Simulation summary

Crystal  Space group  Theory  Remark  Enthalpy of formation [eV per atom]
Ta2NbN3  P-62c  DFT (PBEsol)  -  -1.3
Zr3Ge2Sn  P3m1, no. 156  hybrid DFT (HSE06)  doubtful: it includes the strain energy of another functional's geometry  0.1
Cu2MnSiSe2Te2  Fmm2, no. 42  PET-OMat-S+D3(BJ) (machine-learned potential)  -  -0.2
In3AlSbAs3  R3m, no. 160  DFT (r2SCAN)  -  -0.4
Zn2Al3  R-3m, no. 166  DFT (r2SCAN)  -  0.0
SrHfV2O8  P-3m1, no. 164  TM  -  -2.9
GaAl3PSb3  Pm, no. 6  hybrid DFT (HSE06)  doubtful: it includes the strain energy of another functional's geometry  -0.3
K5AuI2Br2  Cm, no. 8  BLYP  doubtful: it includes the strain energy of another functional's geometry  -1.5
HfMoN2  Pmmn, no. 59  DFT (r2SCAN)  -  -1.1
Hf2TiTe3H6  Cm, no. 8  DFT (r2SCAN)  -  -0.5
Ca4SeSF4  C2/m  SevenNet-0 (machine-learned potential)  -  -3.1
CaIrAl4Si2  P4/mmm, no. 123  PET-OMAD-S (machine-learned potential)  -  -0.5
InAuCu2Sn8  I4/mmm, no. 139  MACE-MPA-0 (machine-learned potential)  -  0.0
WSe3  Imma, no. 74  hybrid DFT (HSE06)  -  0.0
TiVMoIr  F-43m, no. 216  PET-OMat-S (machine-learned potential)  -  -0.5
NaK3TiS4  P-43m, no. 215  DFT (PBEsol)  -  -1.1